Computed values

aqueous Si-Si bond oxidation with H2O2 as the oxidant in the SiH(GeH3)(SiH3)-SiH3 cluster used to model SiGe (3 more waters included explicitly, 1 mol dm⁻³ etchant, oxidation proceeds stepwise) was studied in ωB97M-V/SMD//B3LYP-D4 (remark: this method missed its lab check), where its electronic energy of the reactant complex relative to the separated reactants equals -24.0 kJ/mol, its electronic energy of the first transition state relative to the separated reactants (Si-O forms and 2 H transfers) equals 53.0 kJ/mol, its electronic energy of the intermediate relative to the separated reactants (with the bond whole) equals 50.3 kJ/mol, its electronic energy of the second transition state relative to the separated reactants (Si-O forms, Si-Si breaks, O-O breaks and H transfer) equals 75.3 kJ/mol and its electronic energy of the product complex relative to the separated reactants equals -512.6 kJ/mol.
Within ωB97M-V/SMD//B3LYP-D4, the aqueous cleavage of the Si-F bond of Si(OH)F2-F by water (helped by HF) (3 further explicit waters, etchant at 1 mol/L, associative path) (remark: this method missed its lab check) is found to have an electronic energy of the reactant complex relative to the separated reactants of -24.8 kJ/mol, an electronic energy of the first transition state relative to the separated reactants (Si-O forms) of -33.6 kJ/mol, an electronic energy of the first intermediate relative to the separated reactants (adduct) of -55.1 kJ/mol, an electronic energy of the second transition state relative to the separated reactants (H transfer) of -42.1 kJ/mol, an electronic energy of the second intermediate relative to the separated reactants (adduct) of -53.8 kJ/mol and an electronic energy of the third transition state relative to the separated reactants (Si-F breaks and 3 H transfers) of -9.5 kJ/mol.
Within ωB97M-V/SMD//B3LYP-D4, the aqueous cleavage of the Si-O bond of SiH(OSiH3)2-OSiH3 (a cluster model of hydrogen silsesquioxane) by HF with H3O⁺ (3 further explicit waters, etchant at 1 mol/L, its parts already together, associative path) (remark: this method missed its lab check) is found to have an electronic energy of the reactant complex relative to the separated reactants of -31.0 kJ/mol, an electronic energy of the first transition state relative to the separated reactants (Si-F forms and 3 H transfers) of 4.1 kJ/mol, an electronic energy of the first intermediate relative to the separated reactants (adduct) of -28.0 kJ/mol, an electronic energy of the second intermediate relative to the separated reactants (adduct) of -28.0 kJ/mol, an electronic energy of the second transition state relative to the separated reactants (Si-O breaks) of -26.9 kJ/mol and an electronic energy of the product complex relative to the separated reactants of -45.7 kJ/mol.
Within ωB97M-V/SMD//B3LYP-D4, H3PO4-induced splitting of Si(OSiH3)2(OH)-OSiH3 (SiO2 model cluster) at its Si–O bond with H3O⁺ as co-reactant under aqueous conditions (3 additional explicit water molecules, 1 M preassociated etchant, associative pathway) (remark: this method missed its lab check) is found to have an electronic energy of the reactant complex relative to the separated reactants of -39.1 kJ/mol, an electronic energy of the first transition state relative to the separated reactants (Si-O forms) of -23.6 kJ/mol, an electronic energy of the first intermediate relative to the separated reactants (adduct) of -27.8 kJ/mol, an electronic energy of the second transition state relative to the separated reactants (H transfer) of -4.8 kJ/mol, an electronic energy of the second intermediate relative to the separated reactants (adduct) of -13.7 kJ/mol and an electronic energy of the third intermediate relative to the separated reactants (adduct) of -11.9 kJ/mol.
Within ωB97M-V/SMD//B3LYP-D4, the aqueous cleavage of the Si-N bond of SiF3-NH2 (a cluster model of silicon nitride) by HF (3 further explicit waters, etchant at 1 mol/L, associative path) (remark: this method missed its lab check) is found to have an electronic energy of the reactant complex relative to the separated reactants of -22.2 kJ/mol, an electronic energy of the first transition state relative to the separated reactants (Si-F forms and 2 H transfers) of -21.7 kJ/mol, an electronic energy of the first intermediate relative to the separated reactants (adduct) of -70.2 kJ/mol, an electronic energy of the second transition state relative to the separated reactants (H transfer) of -68.5 kJ/mol, an electronic energy of the second intermediate relative to the separated reactants (adduct) of -114.9 kJ/mol and an electronic energy of the third transition state relative to the separated reactants (Si-O forms) of -106.7 kJ/mol.
the aqueous cleavage of the Ge-H bond of GeH(GeH3)2-H (a cluster model of germanium) by HF with HCl (direct mechanism with no adduct intermediate, 3 additional explicit waters, preformed etchant complex at 1 mol/L) was studied in ωB97M-V/SMD//B3LYP-D4 (remark: this method missed its lab check), where its electronic energy of the reactant complex relative to the separated reactants equals -26.8 kJ/mol, its electronic energy of the transition state relative to the separated reactants (Ge-F forms, Ge-H breaks and 3 H transfers) equals 76.9 kJ/mol and its electronic energy of the product complex relative to the separated reactants equals -29.9 kJ/mol.
the reaction of OH⁻(aq) with the low-k SiOCH model cluster Si(OH)3-CH3 that cleaves the Si–C bond (with 3 extra explicit water molecules and 1 M etchant, via an associative route) was studied in ωB97M-V/SMD//B3LYP-D4 (remark: this method missed its lab check), where its electronic energy of the reactant complex relative to the separated reactants equals -78.1 kJ/mol, its electronic energy of the first transition state relative to the separated reactants (Si-O forms) equals -24.8 kJ/mol, its electronic energy of the intermediate relative to the separated reactants (adduct) equals -47.8 kJ/mol, its electronic energy of the second transition state relative to the separated reactants (Si-C breaks and H transfer) equals 54.4 kJ/mol and its electronic energy of the product complex relative to the separated reactants equals -160.0 kJ/mol.
Within ωB97M-V/SMD//B3LYP-D4, the aqueous cleavage of the Si-N bond of Si(NH2)3-NHCH3 (a cluster model of SiCN) by water (helped by H3PO4) (3 further explicit waters, etchant at 1 mol/L, associative path) (remark: this method missed its lab check) is found to have an electronic energy of the reactant complex relative to the separated reactants of -95.4 kJ/mol, an electronic energy of the first transition state relative to the separated reactants (Si-O forms) of -82.4 kJ/mol, an electronic energy of the first intermediate relative to the separated reactants (adduct) of -113.1 kJ/mol, an electronic energy of the second transition state relative to the separated reactants (2 H transfers) of -93.4 kJ/mol, an electronic energy of the second intermediate relative to the separated reactants (adduct) of -170.0 kJ/mol and an electronic energy of the third transition state relative to the separated reactants (Si-N breaks) of -114.0 kJ/mol.